Relaxed structures from a DFT study of C on N's site at the threading screw (c-type) dislocation in AlN (P63mc)

They can include metastable forms and reference structures, such as a clean host or a free molecule. Learned potentials proposed many of the starting structures, and made any amorphous part.

The defect in the dipole's cell (Al336CN335, net moment 1 μB), relaxed in r2SCAN:
672
Lattice="17.0646 -18.8737 2.4891 20.2065 18.8737 -2.4891 0 0 9.9566" pbc="T T T"
N 17.369 11.688 -1.355
N 26.642 11.664 -1.416
N 15.833 14.362 -1.386
N 20.453 11.696 -1.22
N 23.55 11.684 -1.24
N 18.899 14.416 -1.138
N 22.002 14.402 -1.071
Al 14.231 9.899 -1.032
Al 26.673 9.86 -0.866
Al 15.791 12.572 -0.866
Al 15.8 7.229 -0.825
Al 17.348 9.898 -0.779
N 20.445 17.115 -0.838
Al 25.128 7.163 -0.725
Al 20.451 9.891 -0.659
Al 23.564 9.877 -0.688
Al 18.893 12.597 -0.65
Al 25.117 12.568 -0.681
Al 18.899 7.196 -0.643
Al 22.01 7.187 -0.607
Al 22.005 12.583 -0.589
Al 17.328 15.297 -0.577
Al 17.346 4.508 -0.546
Al 23.576 4.485 -0.48
Al 20.453 4.498 -0.444
Al 20.446 15.284 -0.426
Al 18.902 1.81 -0.21
Al 22.013 1.803 -0.184
N 31.168 1.862 -0.154
N 4.918 4.513 -0.121
Al 1.801 0.887 0.059
Al 4.897 0.883 0.072
Al 35.955 0.887 0.089
N 7.982 4.62 0.088
Al 14.118 -0.925 0.207
Al 23.548 -0.881 0.168
Al 7.939 0.928 0.24
Al 32.743 0.96 0.18
N 9.333 2.077 0.165
N 32.814 4.499 0.181
Al 26.651 -0.921 0.365
N 9.598 7.215 0.399
Al 15.765 -3.583 0.502
Al 6.456 3.598 0.469
N 11.152 9.898 0.543
N 11.064 -4.512 0.601
Al 25.083 -3.587 0.571
N 11.158 4.51 0.586
N 29.787 -4.503 0.666
Al 11.061 1.496 0.668
N 29.698 4.462 0.711
Al 12.663 -3.536 0.826
Al 7.98 6.354 0.802
N 12.708 7.21 0.758
Al 26.622 -6.3 0.903
Al 29.754 -1.209 0.92
Al 31.308 3.484 0.877
Al 9.448 3.774 0.875
N 28.188 7.169 0.898
N 14.258 9.9 0.87
Al 28.146 -3.658 0.971
N 31.464 -1.885 1.002
N 12.87 1.964 1.04
N 26.635 9.862 1.034
N 15.811 12.597 1.034
N 7.974 -4.499 1.052
N 14.28 4.557 1.101
N 15.816 7.214 1.077
N 17.362 9.902 1.122
Al 11.127 -6.298 1.179
N 9.556 -1.748 1.217
N 26.62 4.465 1.178
Al 11.117 6.309 1.164
N 25.087 7.172 1.172
N 20.45 9.896 1.243
N 23.544 9.887 1.213
N 25.092 12.587 1.222
Al 9.57 -9.012 1.323
Al 29.74 -6.291 1.263
N 4.898 -4.484 1.336
Al 29.779 6.248 1.288
N 18.901 7.184 1.258
N 21.995 7.18 1.295
Al 12.671 9.004 1.313
N 18.904 12.612 1.251
N 21.999 12.6 1.312
N 17.353 15.323 1.322
N 17.344 4.475 1.354
N 23.541 4.468 1.422
Al 9.56 -3.63 1.509
Al 31.316 -3.632 1.534
N 6.426 -1.781 1.517
N 34.396 -1.723 1.545
N 28.114 1.719 1.489
N 20.441 4.472 1.458
Al 28.222 8.96 1.475
Al 14.227 11.691 1.452
N 20.452 15.308 1.473
Al 8.014 -6.315 1.551
N 3.346 -1.771 1.647
N 15.766 1.75 1.59
Al 12.701 3.683 1.559
Al 14.235 6.349 1.575
Al 15.787 9.011 1.614
N 18.877 1.769 1.691
N 21.98 1.767 1.718
N 25.05 1.762 1.658
Al 28.19 3.589 1.653
Al 26.663 6.279 1.666
Al 25.106 8.971 1.728
Al 26.651 11.638 1.666
Al 17.34 11.692 1.725
Al 15.78 14.379 1.686
Al 17.333 6.3 1.818
Al 18.892 8.992 1.796
Al 21.999 8.988 1.838
Al 23.553 11.678 1.837
Al 6.465 -3.617 1.907
Al 15.77 3.609 1.923
Al 20.443 6.294 1.926
Al 23.553 6.289 1.886
Al 20.443 11.69 1.856
Al 18.882 14.393 1.937
N 17.303 -0.93 2.006
N 20.431 -0.923 2.01
N 1.801 0.928 1.96
N 4.902 0.929 1.978
N 35.952 0.942 1.983
Al 25.104 3.604 2.02
Al 21.998 14.379 2.005
Al 3.354 -3.603 2.057
N 14.094 -0.977 2.127
N 23.552 -0.928 2.071
N 7.944 0.937 2.104
N 32.737 1.036 2.1
Al 18.881 3.602 2.092
Al 21.992 3.6 2.122
N 26.672 -0.963 2.247
Al 7.88 -0.89 2.214
Al 32.82 -0.872 2.155
Al 10.67 -0.729 2.194
Al 14.131 0.947 2.194
Al 20.44 17.074 2.239
N 18.873 -14.371 2.311
N 18.871 -3.609 2.275
N 21.988 -3.608 2.304
Al 1.795 -0.907 2.345
Al 4.89 -0.913 2.319
Al 35.953 -0.898 2.322
N 15.749 -14.367 2.394
N 15.75 -3.62 2.397
Al 29.294 0.62 2.362
Al 17.312 0.911 2.351
Al 20.425 0.912 2.398
Al 23.517 0.914 2.418
Al 26.53 0.901 2.356
N 10.967 0.988 2.423
N 6.476 3.623 2.375
N 17.317 -11.684 2.502
N 20.43 -11.673 2.477
N 18.875 -8.986 2.519
N 17.316 -6.299 2.498
N 20.43 -6.29 2.451
N 25.1 -3.617 2.47
N 23.526 -11.637 2.6
N 15.763 -9.004 2.629
N 21.983 -8.97 2.557
N 23.545 -6.293 2.556
N 14.195 -11.683 2.679
N 25.102 -8.981 2.739
N 14.204 -6.345 2.693
N 12.635 -3.687 2.731
Al 15.74 -1.769 2.738
Al 18.869 -1.78 2.684
Al 21.983 -1.78 2.715
Al 3.355 1.784 2.652
Al 34.4 1.795 2.719
N 9.554 3.698 2.735
N 8.026 6.332 2.703
Al 17.319 -15.29 2.845
Al 20.424 -15.292 2.836
N 26.651 -6.308 2.803
Al 25.09 -1.784 2.849
N 29.751 -1.118 2.832
Al 6.435 1.786 2.761
N 31.281 3.662 2.793
N 12.636 -9.002 2.884
Al 20.426 -4.474 2.932
N 28.184 -3.659 2.869
Al 14.211 -15.285 2.999
Al 18.878 -12.594 3.019
N 11.067 -11.695 2.994
Al 17.325 -4.479 2.977
Al 23.527 -4.477 3.031
Al 9.493 1.85 3.036
Al 4.911 4.489 2.954
Al 15.775 -12.594 3.117
Al 21.973 -12.582 3.071
Al 17.333 -9.897 3.139
Al 20.428 -9.883 3.106
Al 18.88 -7.182 3.076
Al 21.975 -7.172 3.11
N 11.08 -6.312 3.08
N 11.158 6.284 3.066
Al 23.517 -9.862 3.224
N 9.53 -9.004 3.221
Al 15.787 -7.209 3.195
N 29.773 -6.288 3.162
Al 14.239 -4.544 3.18
Al 7.978 4.526 3.219
Al 32.889 4.527 3.224
N 29.733 6.283 3.191
N 12.705 8.982 3.214
Al 14.226 -9.898 3.319
Al 25.072 -7.186 3.289
Al 26.601 -4.512 3.308
Al 12.724 -1.964 3.318
Al 28.178 -1.86 3.284
Al 12.665 -12.599 3.362
N 9.421 -3.733 3.378
N 31.332 -3.583 3.43
Al 31.357 1.944 3.37
N 28.19 8.972 3.377
N 14.258 11.681 3.352
Al 26.632 -9.871 3.475
Al 12.675 -7.213 3.477
N 7.954 -6.341 3.452
N 12.671 3.527 3.458
N 28.073 3.698 3.532
N 14.248 6.279 3.471
Al 9.565 7.2 3.47
N 15.806 8.984 3.513
Al 11.118 -9.914 3.622
Al 28.182 -7.184 3.588
N 26.61 6.311 3.571
N 25.08 8.982 3.631
Al 11.119 9.895 3.624
N 17.363 11.684 3.625
N 26.632 11.658 3.568
N 15.829 14.367 3.583
Al 11.098 -4.523 3.666
Al 29.73 -4.506 3.737
Al 11.074 4.502 3.683
N 17.347 6.273 3.717
N 18.903 8.98 3.697
N 21.994 8.983 3.741
N 23.545 11.693 3.739
Al 9.564 -7.223 3.838
N 6.427 -3.583 3.817
N 10.961 -1.38 3.795
N 15.786 3.566 3.814
Al 29.745 4.499 3.77
N 20.443 6.275 3.827
N 23.533 6.275 3.789
Al 12.662 7.198 3.847
N 20.45 11.695 3.758
N 18.901 14.408 3.84
N 29.621 1.338 3.928
N 25.071 3.578 3.928
Al 14.224 9.892 3.948
N 22.003 14.405 3.908
N 3.339 -3.575 3.957
N 18.885 3.575 3.991
N 21.982 3.573 4.023
Al 28.22 7.185 3.969
Al 31.204 -1.805 4.099
N 7.904 -0.872 4.062
N 32.829 -0.829 4.056
N 14.125 0.867 4.11
Al 26.662 9.864 4.116
Al 15.787 12.574 4.109
N 20.454 17.111 4.141
Al 7.963 -4.604 4.167
Al 9.285 -2.063 4.199
N 1.795 -0.876 4.245
N 4.881 -0.878 4.219
N 35.959 -0.867 4.218
N 17.308 0.878 4.244
N 26.55 0.876 4.222
Al 14.197 4.493 4.154
Al 15.775 7.198 4.153
Al 17.338 9.889 4.2
N 20.425 0.882 4.297
N 23.517 0.881 4.317
Al 12.463 1.772 4.271
Al 26.621 4.574 4.292
Al 18.884 7.193 4.334
Al 25.096 7.205 4.257
Al 20.443 9.892 4.32
Al 23.552 9.891 4.293
Al 18.891 12.592 4.329
Al 25.115 12.575 4.299
Al 4.897 -4.509 4.414
Al 27.973 2.027 4.373
Al 17.313 4.498 4.429
Al 21.994 7.195 4.373
Al 22.002 12.587 4.391
Al 17.332 15.285 4.405
Al 20.431 4.5 4.534
Al 23.538 4.503 4.499
N 15.805 -1.825 4.634
N 18.893 -1.808 4.583
N 22.005 -1.807 4.614
Al 34.362 -1.788 4.601
N 3.391 1.814 4.552
Al 15.706 1.805 4.609
N 34.489 1.855 4.603
Al 20.448 15.282 4.554
N 17.317 -15.252 4.745
N 20.431 -15.258 4.737
Al 3.344 -1.809 4.731
Al 6.43 -1.813 4.653
N 25.14 -1.804 4.744
N 6.524 1.811 4.663
N 20.442 -4.493 4.833
Al 18.859 1.81 4.761
Al 21.972 1.813 4.803
Al 25.059 1.823 4.77
N 14.2 -15.232 4.891
N 18.882 -12.572 4.919
N 17.331 -4.506 4.876
N 23.562 -4.49 4.933
N 9.705 1.859 4.894
N 4.947 4.506 4.857
N 15.766 -12.567 5.016
N 21.991 -12.564 4.973
N 17.332 -9.892 5.039
N 20.439 -9.877 5.007
N 18.885 -7.19 4.977
N 21.997 -7.179 5.011
Al 1.831 0.888 5.037
Al 17.316 -17.084 5.141
N 23.547 -9.865 5.124
N 15.787 -7.229 5.094
N 14.265 -4.618 5.077
Al 17.345 -0.881 5.078
Al 20.44 -0.881 5.087
Al 23.546 -0.877 5.144
Al 4.941 0.881 5.062
Al 36.018 0.896 5.05
N 8.063 4.522 5.11
N 32.919 4.617 5.117
N 14.209 -9.881 5.217
N 25.11 -7.188 5.189
N 26.668 -4.501 5.204
N 12.911 -2.078 5.152
N 28.312 -1.787 5.207
Al 14.303 -0.929 5.232
Al 8.133 0.923 5.17
Al 33.018 0.948 5.214
N 31.595 2.073 5.207
N 12.648 -12.544 5.253
Al 26.65 -0.84 5.32
Al 18.878 -14.391 5.388
N 26.665 -9.88 5.374
N 12.646 -7.214 5.379
Al 18.886 -3.576 5.355
Al 21.987 -3.573 5.384
N 9.613 7.207 5.369
Al 15.777 -14.388 5.474
N 11.088 -9.9 5.524
N 28.22 -7.195 5.488
Al 20.433 -6.273 5.53
Al 15.789 -3.597 5.463
Al 6.483 3.583 5.464
N 11.156 9.905 5.523
Al 17.336 -11.694 5.58
Al 20.43 -11.683 5.554
Al 18.884 -8.983 5.596
Al 21.978 -8.97 5.637
Al 17.338 -6.287 5.572
Al 23.535 -6.271 5.635
N 11.086 -4.511 5.566
N 29.775 -4.514 5.633
Al 25.087 -3.565 5.559
Al 11.18 -1.503 5.648
N 11.181 4.508 5.577
Al 23.517 -11.663 5.688
Al 15.794 -9.006 5.708
N 9.534 -7.213 5.739
Al 29.933 1.401 5.745
N 29.737 4.487 5.661
N 12.705 7.203 5.744
Al 14.232 -11.681 5.751
Al 25.082 -8.976 5.819
Al 14.264 -6.354 5.785
Al 9.583 3.531 5.798
Al 8.022 6.301 5.774
N 14.256 9.905 5.847
Al 26.632 -6.281 5.884
Al 12.795 -3.776 5.862
Al 28.174 -3.59 5.926
Al 31.455 3.768 5.899
N 28.191 7.183 5.872
Al 12.675 -9.005 5.961
N 9.372 -1.967 6.013
N 31.326 -1.872 6.028
N 14.268 4.493 6.037
N 15.809 7.199 6.049
N 26.646 9.884 6.017
N 15.813 12.603 6.009
Al 11.121 -11.694 6.079
Al 11.126 -6.312 6.145
N 7.962 -4.56 6.072
N 17.359 9.899 6.099
Al 29.73 -6.29 6.246
N 12.685 1.742 6.206
N 28.16 1.842 6.22
N 26.646 4.493 6.198
Al 11.116 6.292 6.155
N 18.901 7.186 6.236
N 25.094 7.183 6.16
N 20.452 9.896 6.221
N 23.548 9.893 6.194
N 18.906 12.611 6.231
N 25.103 12.599 6.199
Al 9.572 -9.006 6.299
N 4.896 -4.476 6.315
N 17.345 4.481 6.332
Al 29.78 6.269 6.267
N 21.999 7.182 6.275
Al 12.673 9.001 6.292
N 22.003 12.603 6.292
N 17.358 15.326 6.309
Al 29.72 -1.145 6.386
N 20.448 4.474 6.436
N 23.551 4.467 6.4
Al 14.226 11.699 6.426
Al 9.54 -3.687 6.534
Al 31.301 -3.652 6.49
N 6.475 -1.751 6.55
N 34.408 -1.757 6.5
N 15.817 1.779 6.513
Al 12.682 3.623 6.492
Al 14.23 6.308 6.529
Al 28.228 8.973 6.456
N 20.458 15.308 6.453
Al 8.008 -6.351 6.553
N 3.362 -1.767 6.633
Al 15.783 9.003 6.587
Al 26.673 11.672 6.644
N 18.897 1.774 6.663
N 22.005 1.77 6.703
N 25.134 1.756 6.667
Al 28.228 3.608 6.683
Al 26.674 6.3 6.671
Al 25.113 8.984 6.712
Al 17.339 11.691 6.702
Al 15.786 14.38 6.674
Al 17.334 6.303 6.796
Al 18.892 8.993 6.774
Al 22.003 8.99 6.818
Al 20.447 11.691 6.835
Al 23.562 11.685 6.815
Al 6.471 -3.61 6.887
N 1.838 0.928 6.938
Al 15.777 3.614 6.9
Al 20.446 6.295 6.905
Al 23.559 6.29 6.867
Al 18.887 14.394 6.916
N 17.352 -17.051 7.037
Al 3.357 -3.599 7.04
N 17.343 -0.928 6.985
N 20.444 -0.921 6.988
N 23.548 -0.925 7.04
N 4.951 0.931 6.957
N 36.029 0.942 6.951
Al 25.12 3.604 7.007
Al 22.007 14.383 6.984
N 14.298 -0.941 7.097
Al 32.872 -0.873 7.13
N 8.157 0.976 7.091
N 33.061 0.951 7.053
Al 18.889 3.606 7.068
Al 22.002 3.602 7.106
Al 8.108 -0.947 7.158
N 26.639 -0.907 7.193
Al 11.58 0.713 7.182
Al 14.366 0.886 7.208
Al 20.45 17.078 7.214
N 18.893 -14.368 7.289
N 18.883 -3.609 7.256
N 21.995 -3.606 7.284
Al 1.808 -0.906 7.324
Al 4.927 -0.91 7.302
Al 35.96 -0.897 7.291
N 30.333 0.416 7.261
Al 17.353 0.914 7.326
N 15.782 -14.355 7.373
N 20.437 -6.293 7.43
N 15.771 -3.622 7.37
N 11.271 -1.002 7.41
Al 20.448 0.913 7.376
Al 23.57 0.915 7.394
Al 26.751 0.969 7.367
N 6.499 3.621 7.36
N 17.332 -11.678 7.48
N 20.444 -11.676 7.456
N 18.883 -8.986 7.498
N 21.994 -8.978 7.537
N 17.326 -6.301 7.474
N 23.552 -6.288 7.534
N 25.107 -3.595 7.454
N 23.553 -11.665 7.585
N 15.775 -8.992 7.609
Al 3.386 1.785 7.628
N 14.224 -11.645 7.652
N 25.111 -8.978 7.718
N 14.22 -6.33 7.687
N 12.69 -3.701 7.722
Al 18.891 -1.779 7.667
Al 21.991 -1.776 7.695
Al 6.509 1.77 7.697
N 31.339 3.622 7.739
N 9.612 3.684 7.704
N 8.041 6.343 7.665
Al 17.342 -15.287 7.826
Al 20.444 -15.292 7.814
N 26.664 -6.284 7.779
N 28.217 -3.566 7.811
Al 15.809 -1.786 7.759
Al 25.09 -1.751 7.816
Al 34.512 1.793 7.75
N 12.642 -8.99 7.863
Al 20.435 -4.476 7.911
Al 4.924 4.484 7.936
Al 14.248 -15.268 7.969
Al 18.889 -12.592 7.998
N 11.085 -11.678 7.984
N 11.084 -6.286 8.046
Al 17.337 -4.485 7.952
Al 23.537 -4.471 8.009
Al 12.75 -1.855 8.027
Al 31.492 1.746 7.955
Al 15.789 -12.582 8.091
Al 21.988 -12.589 8.053
Al 17.34 -9.893 8.119
Al 20.436 -9.885 8.085
Al 18.886 -7.184 8.055
Al 21.984 -7.175 8.088
N 29.77 -6.259 8.147
Al 8.007 4.542 8.149
N 11.163 6.308 8.056
Al 23.532 -9.876 8.201
N 9.535 -8.984 8.201
Al 15.798 -7.202 8.182
Al 14.266 -4.527 8.208
Al 32.904 4.483 8.243
N 29.739 6.214 8.169
N 12.711 8.996 8.192
Al 14.239 -9.876 8.3
Al 25.084 -7.177 8.264
Al 26.633 -4.473 8.266
Al 28.105 -1.732 8.264
C 29.665 -0.453 8.345
Al 9.524 1.96 8.289
N 14.265 11.684 8.326
Al 12.712 -12.536 8.353
N 7.994 -6.283 8.448
N 31.346 -3.571 8.387
N 9.57 -3.532 8.433
N 12.824 3.728 8.361
N 14.29 6.335 8.43
N 28.196 8.947 8.356
Al 26.637 -9.877 8.452
Al 12.678 -7.2 8.451
Al 9.568 7.206 8.453
N 15.819 9.002 8.488
Al 11.122 -9.897 8.605
Al 28.186 -7.172 8.569
N 28.235 3.39 8.578
Al 11.147 4.519 8.643
N 26.657 6.224 8.565
N 25.098 8.959 8.61
Al 11.122 9.897 8.6
Al 11.167 -4.506 8.664
Al 29.731 -4.459 8.719
N 17.362 6.283 8.699
N 18.91 8.982 8.675
N 22.001 8.978 8.718
Al 9.58 -7.202 8.829
N 6.456 -3.567 8.779
N 11.286 1.374 8.776
N 15.819 3.58 8.81
Al 29.817 4.401 8.771
N 20.455 6.274 8.805
N 23.55 6.26 8.765
Al 12.68 7.215 8.813
N 3.355 -3.573 8.939
N 25.105 3.542 8.897
N 32.908 -0.818 9.002
N 18.909 3.575 8.968
N 22.006 3.57 9.004
Al 28.239 7.149 8.957
Al 8.041 -4.497 9.126
Al 31.381 -1.809 9.105
N 8.113 -0.867 9.074
N 14.345 0.87 9.054
Al 9.767 -1.776 9.238
N 1.81 -0.877 9.223
N 4.931 -0.877 9.195
N 35.972 -0.864 9.192
N 17.368 0.879 9.226
Al 12.961 2.058 9.185
Al 26.722 4.42 9.25
Al 14.28 4.6 9.153
N 26.719 0.825 9.28
N 20.457 0.88 9.274
N 23.57 0.869 9.288
Al 4.925 -4.497 9.39
N 3.355 1.814 9.527
Al 6.53 -1.806 9.57
N 18.874 -1.806 9.568
N 22.001 -1.806 9.597
Al 34.386 -1.773 9.593
Al 28.482 1.494 9.565
N 6.441 1.827 9.592
N 17.337 -15.252 9.727
N 20.447 -15.257 9.714
Al 3.373 -1.805 9.701
N 15.732 -1.809 9.661
N 25.124 -1.82 9.725
Al 15.815 1.811 9.651
Al 25.158 1.786 9.715
N 34.376 1.823 9.654
N 20.433 -4.492 9.811
N 14.231 -15.243 9.873
N 18.885 -12.569 9.898
N 17.308 -4.498 9.855
N 23.553 -4.498 9.91
N 12.55 -1.861 9.886
N 15.77 -12.562 9.992
N 21.997 -12.568 9.953
N 17.325 -9.882 10.019
N 20.437 -9.876 9.986
N 18.876 -7.186 9.957
N 21.991 -7.18 9.988
Al 17.355 -17.085 10.125
N 23.545 -9.866 10.099
N 15.763 -7.2 10.08
N 14.187 -4.522 10.099
N 28.199 -1.952 10.131
Al 17.313 -0.88 10.067
Al 20.434 -0.882 10.066
N 14.204 -9.883 10.2
N 25.103 -7.196 10.164
N 26.658 -4.536 10.167
N 12.66 -12.574 10.252
N 12.632 -7.209 10.35
Al 18.874 -3.576 10.333
Al 15.791 -14.381 10.449
Al 18.89 -14.388 10.367
N 26.666 -9.877 10.353
Al 21.982 -3.576 10.361
Al 20.433 -11.683 10.533
N 11.085 -9.914 10.503
N 28.222 -7.192 10.469
Al 20.428 -6.272 10.508
Al 17.336 -11.688 10.558
Al 18.881 -8.98 10.575
Al 21.977 -8.97 10.613
Al 17.327 -6.279 10.555
Al 23.53 -6.276 10.611
Al 14.235 -11.686 10.739
Al 23.523 -11.664 10.657
Al 15.782 -8.992 10.688
N 9.537 -7.211 10.727
Al 25.078 -8.98 10.795
Al 14.223 -6.303 10.758
Al 12.669 -9.002 10.94
Al 11.117 -11.718 11.053
N 17.306 -17.058 12.026
